Formula, Symmetry, Theory, Average QTAIM atomic volume of Y [Å^3], Average QTAIM atomic volume of Ni [Å^3], Average QTAIM atomic volume of Si [Å^3]
YNi5Si2, Immm, DFT-r2SCAN, 14.3, 13.2, 12.4